PBEsol gives a neutral missing nickel atom (site 4 of 5) in monoclinic Ge1 Ni5 Pt1 Si5 [Pm] (24 atoms/cell) a density of states within about 0.4 eV of the Fermi level of 0.309 states/eV per atom.
PBEsol predicts that trigonal Ag2 Cr2 Se6 Ti1(10-10) surface [P-31m] (16.3 Å thin film) has a work function of 4.91 eV.